DFT results

* ordered LaAs0.5Sb0.5 (P4/mmm, No. 123): DFT (PBEsol) bulk modulus B0 63 GPa
* Cu4Hg2SSeSn2Te6 (Cm, No. 8): MACE-MPA-0 (machine-learned potential) bulk modulus B0 42 GPa
* FeNb4Ta (C2/m, No. 12): DFT (PBEsol) bulk modulus B0 199 GPa
* CoCu2Mo2Rh3 (C222, No. 21): DFT (PBEsol) (remark: doubtful: it relaxed to a cell whose proportions differ from the given one's by over 8%) bulk modulus B0 268 GPa
* As2NbRh (Pnma, No. 62): DFT (PBEsol) bulk modulus B0 180 GPa
* ordered Si0.5Ge0.25Sn0.25 (Ama2, No. 40): DFT (PBEsol) bulk modulus B0 64 GPa
* Sc2AlN3 (C2/m): r2SCAN meta-GGA bulk modulus B0 225 GPa
* In2ZrF6 (C2/m): DFT (PBEsol) (remark: doubtful: it relaxed to a cell whose proportions differ from the given one's by over 8%) bulk modulus B0 14 GPa
* Nb2Pt (I4/mcm): MACE-MPA-0 (machine-learned potential) bulk modulus B0 216 GPa
* ordered LuSe0.25S0.75 (Pm-3m, No. 221): HSE06 hybrid DFT bulk modulus B0 103 GPa
* Cr8Ru5 (R-3m): DFT (PBEsol) bulk modulus B0 294 GPa
* FeCo8 (I4/mmm): PET-OMat-S (machine-learned potential) bulk modulus B0 174 GPa
* CuPt2Zn (R-3m, No. 166): DFT (PBEsol) bulk modulus B0 213 GPa
* ordered PdSe0.5S1.5 (Pc, No. 7): rVV10 bulk modulus B0 44 GPa
* TaIrNi4 (F-43m): SevenNet-l3i5 (machine-learned potential) bulk modulus B0 273 GPa
* NTaW (P3m1, No. 156): PET-OMAD-S (machine-learned potential) bulk modulus B0 302 GPa